Calculated properties

Crystal; Case; Method; Remark; Result
a shorted capacitor of polar (Pca21) Hf0.5Zr0.5O2 (001) between W(110) electrodes; 8 cation planes thick, ordered alloy, bcc W strained to fit the film, single domain, polarization counted from cubic fluorite, with Si in place of all the outermost cations at its top interface, polarized toward the top interface; RPBE on r2SCAN+rVV10 geometries; not checked against measurements; out-of-plane electric field E_z inside the film (negative if antiparallel to P) -1.5 MV/cm
clean GaN(10-10) surface; reaction Si (adatom) + Ga (top layer) → Si (top layer) + Ga (adatom) (an adatom's exchange into the top layer), surface supercell of 1.32 nm²; r2SCAN+rVV10; not checked against measurements; energy change of the reaction -1.49 eV
amorphous oxide of In and Ga in the atomic ratio 3:1; "O atom (bonded to 3 In; to 4 In without the defect; 2.87 Å from the defect) at interstitial H (charge -1; as a hydroxyl; nearest metals Ga at 2.5 Å, In at 2.6 Å, In at 2.9 Å, Ga at 3.0 Å and In at 3.1 Å)"; LAK on r2SCAN geometries; "such values missed their lab check; a learned potential made the glass; metals trap two of the electrons, and in HSE06 such forms are almost never as stable as charge +1"; electric quadrupole coupling constant C_Q of the O-17 nucleus 4.36 MHz
amorphous In-Ga oxide (In:Ga = 1:2); "In atom (neighbours O at 2.12, 2.13, 2.15, 2.16 and 2.22 Å; nearest metal Ga at 3.15 Å; 4.81 Å from the defect) at an O vacancy (charge +1; the missing O was bonded to 2 Ga; nearest metals Ga at 1.7 Å, Ga at 1.9 Å, Ga at 2.6 Å, In at 3.3 Å and In at 3.6 Å)"; LAK on r2SCAN geometries; "not checked against measurements; a learned potential made the glass; the isotropic part lacks core polarization; this form is never the stable one in HSE06"; "¹¹⁵In isotropic hyperfine coupling constant 121 MHz; principal value of A(¹¹⁵In) with the smallest magnitude 113 MHz; intermediate-magnitude principal value of the ¹¹⁵In hyperfine tensor 115 MHz; largest-magnitude principal value of the ¹¹⁵In hyperfine tensor 134 MHz"
fluorinated silicate glass (SiOF) containing 7 at.% F (Si36F8O68 cell); reaction Si-F + HBr → Si-Br + HF of one molecule with one Si-F bond, for one typical Si–F bond of length 1.57 Å, with Si bound to 1 F and 3 O and the departing F bound to 1 Si; PBE0-D3(BJ) on r2SCAN+rVV10 geometries; "not checked against measurements; the glass is a bond-switching model"; pre-reactive complex energy relative to the separated reactants (free molecule and empty glass) -0.39 eV
amorphous SiO2 with a surface Si-CH3 density of 4.1 nm⁻²; "O atom (in C5H2F6O2; bonded to C, and to Si of the surface; accepting an H bond from O) of reacted hexafluoroacetylacetone (enol) (turned into C6H5F6O2 (with CH3 from the slab, on Si)), areal coverage of 0.69 per square nanometer"; r2SCAN on r2SCAN+rVV10 geometries; "one small patch, and a learned potential made the glass; other products may be lower"; "ground-state Bader charge of O -1.40 e; q_Bader(O) with the core hole (hole charge included) -0.80 e; increase in the adsorbate's Bader electron population with the core hole (an overestimate of the charge transfer) 0.30"
bare TiN(100) surface; "bis(ethylcyclopentadienyl)ruthenium adsorbed on a full inhibitor layer of ethanol (bound by EtOH → C2H5O* + ½ H2; 6.7 per nm²), less one molecule per cell,, supercell area of 1.78 nm²"; rev-vdW-DF2//r2SCAN+rVV10; "not checked against measurements; its electronic state is in doubt"; molecular adsorption energy, E(surface + molecule) − E(surface) − E(molecule) -0.62 eV
gas-phase dissociative ionization e⁻ + SiCpMe2 → SiCpMe⁺ + CH3 + 2 e⁻; -; CCSD(T)//ωB97X-D3(BJ); not checked against measurements; E_th (thermochemical, 0 K) 9.35 eV
a-InGaZnO4 (cooling rate 270 K/ps); O atom (bonded to 2 In, 1 Ga and 1 Zn at 1.84 to 2.42 Å), quenched structure 3, no defects; r²SCAN; "such values missed their lab check; a learned potential made the glass"; "electric quadrupole coupling constant C_Q of the O-17 nucleus 5.24 MHz; quadrupolar asymmetry parameter η_Q 0.55"
amorphous HfO2 surface bearing 6.7 OH groups per nm²; "reaction O-H* + Hf(MeCp)2Me(OMe) → O-Hf(MeCp)2(OMe)* + CH4 (Hf(MeCp)2Me(OMe) = methoxo(methyl)bis(methylcyclopentadienyl)hafnium) at a full inhibitor layer of acetylacetone (enol) (bound by Hacac + OH* → C5H7O2* + H2O; 3.3 per nm²), supercell area of 1.19 nm²"; r2SCAN+rVV10; "not checked against measurements; a surface atom is drawn up, over an unknown barrier; one patch of a glass that a learned potential made"; reaction energy to the adsorbed products, relative to the separated reactants 0.17 eV
ligand exchange reaction [Co(H2O)6]²⁺ + NH2OH → [Co(NH2OH)(H2O)5]²⁺ + H2O in water; ligand, in any protonation state: hydroxylamine; PBE0-D3(BJ)/SMD//B3LYP-D4 with no outer waters; "the same calculation in ωB97M-V/SMD missed its lab check; the method's mean absolute error on like measurements is 8.8 log units"; log₁₀ K_bind (25 °C) 1.7
bare Al(111) slab; "surface Al atom (bonded to 9 Al, and to Si of the adsorbate; 0.2 Å above the adsorbate-free surface's top heavy atom) beside reacted SiCl4 (split into Cl3Si (on Al) and Cl (on Al)), areal coverage of 0.91 per square nanometer"; PBEsol ΔSCF on r2SCAN+rVV10 geometries; "its lab check passed, but had no case like this; other products may be lower"; "binding energy E_b of the aluminum 2p3/2 level with respect to the Fermi energy after calibration to one experimental line 72.64 eV; Al 2p3/2 chemical shift referenced to the substrate's own Al 2p3/2 line 0.00 eV"